Computed values

- MnSc₂Se₂S₂ in Cm, no. 8: DFT (r2SCAN) splitting between the top valence band and the next same-spin band 0.05 eV
- silver palladium fluoride (Ag₃PdF₆) in Fmmm, no. 69: DFT (r2SCAN) splitting between the top valence band and the next same-spin band 0.04 eV
- LaPuO₂I₂ in P4mm, no. 99: r2SCAN+rVV10 splitting between the top valence band and the next same-spin band 0.00 eV
- cesium cobalt hafnium sulfide (CsCoHfS₃) in P2₁/m, no. 11: DFT (r2SCAN) splitting between the top valence band and the next same-spin band 0.40 eV
- CoPtTeO₆ in P4₂nm, no. 102: r2SCAN+U splitting between the top valence band and the next same-spin band 0.00 eV
- RbNi(CN)₂Cl in I4/mmm, no. 139: DFT (r2SCAN) splitting between the top valence band and the next same-spin band 0.17 eV
- BaMnPoO₆ in P312, no. 149: DFT (r2SCAN) splitting between the top valence band and the next same-spin band 0.02 eV
- Cs2NpSnTe4 in P2/m: r2SCAN+rVV10 splitting between the top valence band and the next same-spin band 0.20 eV
- silver indium neptunium sulfide (AgInNpS₄) in Imma, no. 74: DFT (r2SCAN) splitting between the top valence band and the next same-spin band 0.05 eV
- zinc manganese fluoride (ZnMnF₄) in C2/c, no. 15: r2SCAN+U splitting between the top valence band and the next same-spin band 0.45 eV
- silver zinc fluoride (Ag₃ZnF₈) in Cm, no. 8: DFT (r2SCAN) splitting between the top valence band and the next same-spin band 0.10 eV
- Hg₃MnO₂F₆ in P-3m1, no. 164: r2SCAN+U+rVV10 splitting between the top valence band and the next same-spin band 0.00 eV
- Cs2GaNpCl6 in Fm-3m: r2SCAN+rVV10 splitting between the top valence band and the next same-spin band 0.00 eV
- strontium mercury protactinium bromide (SrHgPaBr₆) in P-31c, no. 163: r2SCAN+rVV10 splitting between the top valence band and the next same-spin band 0.00 eV, absolute energy difference between the majority- and minority-spin VBMs 0.50 eV
- cadmium manganese niobium oxide (Cd₂MnNbO₆) in C2/m, no. 12: r2SCAN+U splitting between the top valence band and the next same-spin band 0.95 eV
- LaPuCd₂Sb₂O₂ in P4mm, no. 99: DFT (r2SCAN) splitting between the top valence band and the next same-spin band 0.00 eV
- Tl₂MnCl₃F in Immm, no. 71: r2SCAN+U+rVV10 splitting between the top valence band and the next same-spin band 0.10 eV
- Cu₃O₂(BO₃) in P2₁/c, no. 14: DFT (r2SCAN) splitting between the top valence band and the next same-spin band 0.01 eV
- YCrS3 in Pnma: DFT (r2SCAN) splitting between the top valence band and the next same-spin band 0.04 eV
- magnesium zinc nickel fluoride (MgZnNiF₆) in P-31c, no. 163: r2SCAN+U splitting between the top valence band and the next same-spin band 0.00 eV
- Li6NiF8 in Fm-3m: r2SCAN+U splitting between the top valence band and the next same-spin band 0.09 eV
- Fe3V2Sb(PO4)6 in R3: r2SCAN+U splitting between the top valence band and the next same-spin band 0.00 eV, absolute energy difference between the majority- and minority-spin VBMs 0.27 eV
- copper cobalt fluoride (CuCo₂F₆) in P4₂/mnm, no. 136: r2SCAN+U splitting between the top valence band and the next same-spin band 0.14 eV
- Na2PbPuS4 in P2/m: DFT (r2SCAN) splitting between the top valence band and the next same-spin band 0.39 eV